Formula & Space group & Method & DOS within ~0.4 eV of EF [states/eV per atom] \\
\hline
rhombohedral Al4HfZrC5 & R3m & r2SCAN+SOC & 0.139 \\